crystal; system; theory; remark; result
CN adsorbed on Al-terminated D023-ZrAl3(110); -; rev-vdW-DF2; this method missed its lab check; E_f [CH4(g)/NH3(g)/H2(g) reference] 1.96 eV
interstitial O in amorphous In-Ga-Zn oxide (In:Ga:Zn = 3:1:1); at a site where it rests at charge 0 as a peroxide ion, with O bonded to In at 2.23 Å, In at 2.26 Å, and O bonded to In at 2.08 Å, Ga at 2.14 Å, Fermi level at the conduction band minimum, against ½O2; HISS; "a learned potential made the glass; not checked against measurements, and a related check on crystals missed; a single hole may be bound too weakly; one site in one model; includes a lasting rearrangement of the glass"; ΔE_f (charge -1) 0.28 eV
CHOH adsorbed on Ir(100); -; RPBE//rev-vdW-DF2; the same calculation in rev-vdW-DF2 missed its lab check; E_f [CH4(g)/H2O(g)/H2(g) reference] 1.35 eV
V_As defect in the vicinity of the interface between HfO2 and the In-terminated (001) surface of InAs; 1.9 Å into the InAs from interface 1, the upper cation-terminated (001) face of InAs against HfO2, at a site bonded to 4 In, Fermi level at the VBM of InAs, against grey As; HISS; "one site in one model; includes a wider rearrangement of the stack; not checked against measurements"; ΔE_f, charge state -2 5.29 eV